Simulation summary

1. Hf-Pd-Zn compound Hf$_4$PdZn in Cmmm: MACE-MPA-0 (machine-learned potential) polycrystalline shear modulus in the Voigt-Reuss-Hill approximation 51.83 GPa, Young's modulus (Voigt–Reuss–Hill average) 136.7 GPa, Poisson's ratio from the Hill-averaged bulk and shear moduli 0.318, polycrystalline longitudinal sound velocity 3.948 km/s, polycrystalline transverse sound velocity 2.038 km/s, Debye temperature from elastic constants 251.8 K
2. SrPdIrGe2 in I-4m2: PET-OMat-S (machine-learned potential) polycrystalline shear modulus in the Voigt-Reuss-Hill approximation 23.74 GPa, Young's modulus (Voigt–Reuss–Hill average) 64.06 GPa, second-order elastic constant C$_{11}$ 124.3 GPa, second-order elastic constant C$_{12}$ 24.69 GPa, second-order elastic constant C$_{13}$ 59.64 GPa, second-order elastic constant C$_{33}$ 102.1 GPa
3. hafnium tantalum niobium sulfide (Hf$_2$TaNb$_5$S$_{12}$) in P1: DFT (PBEsol) polycrystalline shear modulus in the Voigt-Reuss-Hill approximation 46.02 GPa, Young's modulus (Voigt–Reuss–Hill average) 112.4 GPa, frequency of the highest optical mode at Γ in the computed cell 426.2 1/cm, Poisson's ratio from the Hill-averaged bulk and shear moduli 0.221, polycrystalline longitudinal sound velocity 4.762 km/s, polycrystalline transverse sound velocity 2.850 km/s
4. lanthanum platinum carbide (LaPtC$_2$) in Amm2: PET-OMat-S (machine-learned potential) polycrystalline shear modulus in the Voigt-Reuss-Hill approximation 63.61 GPa, Young's modulus (Voigt–Reuss–Hill average) 164.9 GPa, Poisson's ratio from the Hill-averaged bulk and shear moduli 0.297, polycrystalline longitudinal sound velocity 4.804 km/s, polycrystalline transverse sound velocity 2.583 km/s, Debye temperature from elastic constants 343.7 K
5. GaAl3PSb3 in R3m: PET-MAD-S 1.6 (machine-learned potential) polycrystalline shear modulus in the Voigt-Reuss-Hill approximation 29.95 GPa, Young's modulus (Voigt–Reuss–Hill average) 75.78 GPa, second-order elastic constant C$_{11}$ 95.21 GPa, second-order elastic constant C$_{12}$ 33.45 GPa, second-order elastic constant C$_{13}$ 28.24 GPa, second-order elastic constant C$_{33}$ 114.8 GPa
6. Nb$_4$SiCN$_2$ in Pmm2: PET-OMat-S (machine-learned potential) polycrystalline shear modulus in the Voigt-Reuss-Hill approximation 109.8 GPa, Young's modulus (Voigt–Reuss–Hill average) 284.1 GPa, Poisson's ratio from the Hill-averaged bulk and shear moduli 0.294, polycrystalline longitudinal sound velocity 7.257 km/s, polycrystalline transverse sound velocity 3.920 km/s, Debye temperature from elastic constants 557.2 K
7. AgAl$_2$AsSe$_2$ in I-4m2: optB88-vdW polycrystalline shear modulus in the Voigt-Reuss-Hill approximation 20.56 GPa, Young's modulus (Voigt–Reuss–Hill average) 55.05 GPa, second-order elastic constant C$_{11}$ 99.39 GPa, second-order elastic constant C$_{12}$ 24.30 GPa, second-order elastic constant C$_{13}$ 45.36 GPa
8. rubidium lutetium selenide (RbLuSe$_2$) in R-3m: DFT (PBEsol) polycrystalline shear modulus in the Voigt-Reuss-Hill approximation 25.64 GPa, Young's modulus (Voigt–Reuss–Hill average) 63.56 GPa, second-order elastic constant C$_{11}$ 77.79 GPa, second-order elastic constant C$_{12}$ 20.52 GPa, second-order elastic constant C$_{13}$ 23.56 GPa
9. ordered Mo$_{0.5}$W$_{0.5}$O$_3$ in P-1: DFT (PBEsol) polycrystalline shear modulus in the Voigt-Reuss-Hill approximation 38.30 GPa, Young's modulus (Voigt–Reuss–Hill average) 86.85 GPa, frequency of the highest optical mode at Γ in the computed cell 1034 1/cm, ΔH$_{mix}$ relative to WO$_3$ (P21/c) and MoO$_3$ (P21/c) 5.767 meV per atom, Poisson's ratio from the Hill-averaged bulk and shear moduli 0.134, polycrystalline longitudinal sound velocity 3.955 km/s
10. strontium cadmium sulfide (Sr$_3$CdS$_4$) in Pm-3m: rev-vdW-DF2 polycrystalline shear modulus in the Voigt-Reuss-Hill approximation 32.68 GPa, Young's modulus (Voigt–Reuss–Hill average) 81.51 GPa, second-order elastic constant C$_{11}$ 120.2 GPa, second-order elastic constant C$_{12}$ 20.42 GPa, second-order elastic constant C$_{44}$ 24.47 GPa, Poisson's ratio from the Hill-averaged bulk and shear moduli 0.247
11. In-Au-Ag compound In$_2$Au$_2$Ag in P-3m1: MACE-MPA-0 (machine-learned potential) polycrystalline shear modulus in the Voigt-Reuss-Hill approximation 12.53 GPa, Young's modulus (Voigt–Reuss–Hill average) 35.28 GPa, second-order elastic constant C$_{11}$ 83.35 GPa, second-order elastic constant C$_{12}$ 61.67 GPa, second-order elastic constant C$_{13}$ 46.05 GPa, second-order elastic constant C$_{33}$ 100.5 GPa
12. indium gallium selenide (InGaSe$_3$) in Cmc2$_1$: PET-OMat-S+D3(BJ) (machine-learned potential) polycrystalline shear modulus in the Voigt-Reuss-Hill approximation 13.36 GPa, Young's modulus (Voigt–Reuss–Hill average) 35.39 GPa, Poisson's ratio from the Hill-averaged bulk and shear moduli 0.325
13. Ti2Ru3RhAl2 in I-4m2: PET-MAD-S 1.6 (machine-learned potential) polycrystalline shear modulus in the Voigt-Reuss-Hill approximation 107.4 GPa, Young's modulus (Voigt–Reuss–Hill average) 270.6 GPa, second-order elastic constant C$_{11}$ 328.5 GPa, second-order elastic constant C$_{12}$ 143.5 GPa, second-order elastic constant C$_{13}$ 93.68 GPa, second-order elastic constant C$_{33}$ 373.2 GPa
14. AgAlSeTe in I2$_1$2$_1$2$_1$: PET-OMat-S (machine-learned potential) polycrystalline shear modulus in the Voigt-Reuss-Hill approximation 16.49 GPa, Young's modulus (Voigt–Reuss–Hill average) 44.02 GPa, Poisson's ratio from the Hill-averaged bulk and shear moduli 0.335, polycrystalline longitudinal sound velocity 3.642 km/s, polycrystalline transverse sound velocity 1.816 km/s, Debye temperature from elastic constants 199.0 K
15. ordered Pd$_3$Te$_{1.5}$Se$_{0.5}$ in R3: PET-OMat-S (machine-learned potential) polycrystalline shear modulus in the Voigt-Reuss-Hill approximation 26.24 GPa, Young's modulus (Voigt–Reuss–Hill average) 71.14 GPa, frequency of the highest optical mode at Γ in the computed cell 192.9 1/cm, ΔH$_{mix}$ relative to Pd$_3$Te$_2$ (R32) and Pd$_3$Se$_2$ (R32) 0.756 meV per atom, Poisson's ratio from the Hill-averaged bulk and shear moduli 0.356, polycrystalline longitudinal sound velocity 3.695 km/s
16. Ta-Cu-Ga-Al compound TaCuGaAl in Pmmm: PET-MAD-S 1.6 (machine-learned potential) polycrystalline shear modulus in the Voigt-Reuss-Hill approximation 72.22 GPa, Young's modulus (Voigt–Reuss–Hill average) 183.0 GPa, Poisson's ratio from the Hill-averaged bulk and shear moduli 0.267, polycrystalline longitudinal sound velocity 4.829 km/s, polycrystalline transverse sound velocity 2.723 km/s, Debye temperature from elastic constants 369.5 K
17. TaTiRu3 in Cmcm: PET-MAD-S 1.6 (machine-learned potential) polycrystalline shear modulus in the Voigt-Reuss-Hill approximation 101.9 GPa, Young's modulus (Voigt–Reuss–Hill average) 260.4 GPa, Poisson's ratio from the Hill-averaged bulk and shear moduli 0.278, polycrystalline longitudinal sound velocity 5.305 km/s, polycrystalline transverse sound velocity 2.943 km/s, Debye temperature from elastic constants 395.6 K
18. BiInK2I6 in R-3: PET-MAD-S 1.6+D3(BJ) (machine-learned potential) polycrystalline shear modulus in the Voigt-Reuss-Hill approximation 4.78 GPa, Young's modulus (Voigt–Reuss–Hill average) 12.88 GPa, second-order elastic constant C$_{11}$ 20.95 GPa, second-order elastic constant C$_{12}$ 11.84 GPa, second-order elastic constant C$_{13}$ 11.28 GPa, second-order elastic constant C$_{33}$ 17.12 GPa
19. MgCdZn2Se2S2 in C2: MACE-MPA-0+D3(BJ) (machine-learned potential) polycrystalline shear modulus in the Voigt-Reuss-Hill approximation 21.02 GPa, Young's modulus (Voigt–Reuss–Hill average) 56.57 GPa, frequency of the highest optical mode at Γ in the computed cell 343.7 1/cm, ΔH$_{mix}$ relative to MgCdZn$_2$Se$_4$ (I-42m) and MgCdZn$_2$S$_4$ (I-42m) 5.545 meV per atom, Poisson's ratio from the Hill-averaged bulk and shear moduli 0.345, polycrystalline longitudinal sound velocity 4.510 km/s
20. SnGe$_4$C in I-4m2: DFT (LDA) (remark: doubtful: the cell is unstable against strain in DFT) polycrystalline shear modulus in the Voigt-Reuss-Hill approximation 41.51 GPa, Young's modulus (Voigt–Reuss–Hill average) 107.1 GPa, second-order elastic constant C$_{11}$ 120.1 GPa, second-order elastic constant C$_{12}$ 77.22 GPa, second-order elastic constant C$_{13}$ 57.01 GPa, second-order elastic constant C$_{33}$ 141.9 GPa
21. barium strontium silver phosphide (BaSrAg$_2$P$_2$) in P-3m1: PBEsol+SOC polycrystalline shear modulus in the Voigt-Reuss-Hill approximation 37.89 GPa, Young's modulus (Voigt–Reuss–Hill average) 94.30 GPa, second-order elastic constant C$_{11}$ 135.9 GPa, second-order elastic constant C$_{12}$ 43.43 GPa, second-order elastic constant C$_{13}$ 34.80 GPa, second-order elastic constant C$_{33}$ 77.97 GPa
22. In-Zn compound In$_3$Zn in Pm-3m: PET-OMAD-S (machine-learned potential) polycrystalline shear modulus in the Voigt-Reuss-Hill approximation 8.13 GPa, Young's modulus (Voigt–Reuss–Hill average) 22.94 GPa, second-order elastic constant C$_{11}$ 48.70 GPa, second-order elastic constant C$_{12}$ 39.43 GPa, second-order elastic constant C$_{44}$ 11.85 GPa, Poisson's ratio from the Hill-averaged bulk and shear moduli 0.410
23. Ca4BiTe2Br in I4/mmm: PBEsol+D3 polycrystalline shear modulus in the Voigt-Reuss-Hill approximation 25.30 GPa, Young's modulus (Voigt–Reuss–Hill average) 62.91 GPa, second-order elastic constant C$_{11}$ 101.3 GPa, second-order elastic constant C$_{12}$ 13.87 GPa, second-order elastic constant C$_{13}$ 13.18 GPa
24. K2LaBiTe4 in P2/m: PET-MAD-S 1.6 (machine-learned potential) polycrystalline shear modulus in the Voigt-Reuss-Hill approximation 15.47 GPa, Young's modulus (Voigt–Reuss–Hill average) 39.03 GPa, Poisson's ratio from the Hill-averaged bulk and shear moduli 0.261, polycrystalline longitudinal sound velocity 3.058 km/s, polycrystalline transverse sound velocity 1.739 km/s, Debye temperature from elastic constants 171.2 K